DFT results

Task: estimate the PET-OMAD-S (machine-learned potential) result for the (10-10) surface plane of BaZrO₃ (barium zirconate) [R-3c, no. 167] (6.8-Å-thick slab).
Answer: surface energy 1.3 J/m2